the gas-phase dissociation Al(SiH3)Cl2 → Al(SiH3)Cl + Cl; r2SCAN-D4//ωB97X-D3(BJ) (remark: not checked against measurements); dissociation energy at 0 K: 4.92 eV
H-terminated Ge(100)-(2×1), one H per surface dimer atom, reaction Ge-H* + Ge2H6 → Ge-GeH2(GeH3)* + H2, 1.28 nm² cell; optB88-vdW//r2SCAN+rVV10 (remark: r2SCAN+rVV10 missed its lab check on barriers; a lower path may exist); activation barrier from the adsorbed state: 1.48 eV; ΔE‡ relative to the separated reactants: 1.02 eV
gaseous Mo(N(CH3)2)4; PBE0-D3(BJ); d(Mo-N), central atom to ligand: 1.933 Å; net atomic charge of the central Mo (IAO analysis): 1.11 e; central-atom Mo net charge from Bader charge analysis: 1.90 e
alpha-alumina (space group R-3c), Ru in an interstitial position (Ru_{i}), in the lowest form on its migration path; DFT (r2SCAN) (remark: not checked against measurements); lowest eigenvalue of the elastic dipole tensor in charge state +2, with the Fermi level at the VBM (positive for lattice expansion): 17.2 eV; elastic dipole P_mid (intermediate eigenvalue, positive for outward expansion of the crystal), charge +2, EF = VBM: 17.2 eV; largest principal value of the elastic dipole tensor in charge state +2 with the Fermi level at the VBM (positive for lattice expansion): 40.8 eV
hafnium oxide (space group P4_2/nmc), N on the O site (NO), with the pure elements as reservoirs; rev-vdW-DF2 with HSE06 band edges (remark: not checked against measurements); midgap formation energy: 4.08 eV; equilibrium charge state for a mid-gap Fermi level: -1 e
an O vacancy in amorphous In-Zn oxide (In:Zn = 2:1), 168-atom sample no. 4; DD-PBE0 + transition-state theory with r2SCAN prefactors (remark: a learned potential made the glass; not checked against measurements); common logarithm of the defect's diffusion coefficient in cm² s⁻¹, charge state +2, 100 °C: -16.7; common logarithm of the defect's diffusion coefficient in cm² s⁻¹, charge state +2, 200 °C: -13.3; common logarithm of the defect's diffusion coefficient in cm² s⁻¹, charge state +2, 300 °C: -11.2; common logarithm of the defect's diffusion coefficient in cm² s⁻¹, charge state +2, 400 °C: -9.7
Br-covered Ir(111) at a coverage of 3.9 Br atoms/nm², starting from the clean surface, 0.76 nm² cell; r2SCAN+rVV10; ⟨Q_Bader⟩ for added Br bound to 3 Ir at an fcc site: -0.25 e; mean length of the bonds from added Br in a face-centred cubic (fcc) hollow to its 3 Ir neighbours: 2.623 Å
zirconium (space group P6_3/mmc), Ni_{i} migration; DFT (r2SCAN) (remark: this method missed its lab check); energy of the highest transition state relative to the substitutional impurity: 0.29 eV
HfZrO4 (space group Pc), vacancy of O next to interstitial H, an ordered alloy, in its lowest form at each charge; hybrid DFT (HSE06) (remark: not checked against measurements); formation energy change ΔE_form at the VBM for defect charge -3 and a -1.5% hydrostatic change in cell volume: 80 meV; formation energy change ΔE_form at the VBM for defect charge -3 and a +1.5% hydrostatic change in cell volume: -67 meV; formation enthalpy change of the defect in charge state -3 with -2% equibiaxial strain in the (001) plane, Fermi energy at the valence-band edge: -124 meV; formation enthalpy change of the defect in charge state -3 with +2% equibiaxial strain in the (001) plane, Fermi energy at the valence-band edge: 76 meV; ΔE^f (q = -3, EF = Ev, σ ∥ [100], ε = -1%): -108 meV; ΔE^f (q = -3, EF = Ev, σ ∥ [100], ε = +1%): 94 meV
an SnS-type monolayer of GeS, at +4% biaxial strain, in a form with no polar shift, on the polar form's lattice; HSE06 on r2SCAN+rVV10 geometries (remark: not checked against measurements); relative energy E_rel with the polar configuration as reference: 988.32 meV per 4-atom cell
polar orthorhombic (Pca21) ZrO2 with Ba on 3.12% of the cation sites and compensating vacancies on 1.56% of the O sites, (111) film at -3% biaxial strain, one quasi-random Zr31BaO63 cell, lowest unconstrained path found for polarization reversal in 32 formula units; r2SCAN+rVV10 (remark: not checked against measurements); polarization reversal barrier: 17.6 meV per formula unit
wurtzite AlN doped with 16.7% Lu on the cation sites, stress-free, one quasi-random Al40Lu8N48 cell, uniform polarization reversal through the layered hexagonal structure; DFT (r2SCAN) (remark: not checked against measurements); polarization reversal barrier: 213.4 meV per formula unit; relative energy of the reversed state (initial state = 0, dopants not redistributed): 2.9 meV per formula unit; c-axis spontaneous polarization, half the polarization change on switching: 121.7 μC cm⁻²